First-principles data

AlH2(CH2CHCH2) adsorbed on Al-terminated Ni2Al3(10-11)
functional: r²SCAN+rVV10//rev-vdW-DF2
remark: the same calculation in rev-vdW-DF2 missed its lab check
adsorption energy (negative if bound): -2.92 eV
formation energy (against Al(s), CH4(g) and H2(g)): 1.59 eV